First-principles data

formula & case & functional & remark & result \\
\hline
[RuOF4(H2O)] dissolved in water & octahedral, triplet & B3LYP-D4/C-PCM with no outer waters & - & O-H bond length of the most positive H 0.974 Å; zero-point energy 96.5 kJ/mol; coordination number of Ru 6 \\
exposed (011) plane of monoclinic Hf0.5Zr0.5O2 (P21/c) & bare, lowest termination found & r2SCAN+rVV10 & not checked against measurements & surface energy 1.89 J/m² \\